Calculated properties

- rhombohedral Zn4Pb2S5Se (#160), lattice fixed to that of Hg2Zn4S5Se: PBEsol lowest optical phonon at the zone centre (negative if imaginary) -46.31 cm⁻¹
- rhombohedral carbon dioxide (#166): rVV10 lowest optical phonon at the zone centre (negative if imaginary) 154.1 cm⁻¹
- tetragonal Zn2Ti3Si (#123): r²SCAN lowest optical phonon at the zone centre (negative if imaginary) 109.2 cm⁻¹
- B2 AlPd, -1.2% equibiaxial strain in (001): HSE06 (remark: doubtful: the k-mesh, or the interpolation on it, may be too coarse) lowest optical phonon at the zone centre (negative if imaginary) 230.2 cm⁻¹